| Compound | Symmetry | Theory | Result |
|---|---|---|---|
| monoclinic Ga3Se2O8F5 | No. 15 | r2SCAN meta-GGA | electron band mass 0.53 m₀ |
| triclinic GaCsSi7Te12 | No. 1 | HSE06 hybrid DFT | formation energy -0.3 eV per atom |